HCOOH* → COOH* + H* on Ru(10-15) precovered with 8.9 CO/nm², periodic surface cell of 1.35 square nanometres
functional: rev-vdW-DF2
remark: this method missed its lab check on clean surfaces' barriers; the layer rearranges into a higher form than its reference, and a lower one may exist; the barrier may be too high, as the path starts above the reactants' lowest state; the search may have missed a lower arrangement of the layer
forward activation barrier from the adsorbed reactant: 0.57 eV
E_a,rev (from separately adsorbed products): 0.64 eV

BH2OC(CF3)(CHC(CF3)(O))(a) → BHOC(CF3)(CHC(CF3)(O))(a) + H(a) on rhodium(100)
functional: r2SCAN+rVV10//rev-vdW-DF2
remark: the same calculation in rev-vdW-DF2 missed its lab check; a lower, chelated state may have been missed
forward activation barrier from the adsorbed reactant: 0.00 eV